First-principles data

Calculations on WMo3C4 (space group P63/mmc) with r2SCAN meta-GGA yield a lattice parameter along the a axis of 5.833 angstrom, a length of lattice vector c of 5.704 angstrom, a density ρ of 10.27 g/cm³, a mean nearest-neighbour distance of 2.203 angstrom, a shortest W nearest-neighbour distance of 2.200 angstrom and a maximum first-shell bond length around tungsten of 2.200 angstrom.
With PET-OMAD-S (machine-learned potential), we obtain for rhombohedral ordered Sc0.5In0.5N (space group R-3m) ((0001) biaxial strain, ε = -1%) a mean atomic volume of 11.7 Å³ per atom.